DFT results

tetragonal Ti₅Si₄ (100)/rhombohedral NaTmS₂ (0001) | r2SCAN+rVV10 (remark: this method failed a lab check: work of separation) | W_sep 0.775 J/m2
tetragonal SrO₂ (001)/orthorhombic SrSnO₃ (010) | r2SCAN+rVV10 | W_sep 0.857 J/m2 | closest atomic contact across the interface 2.21 Å | interface dipole (ID) -0.486 eV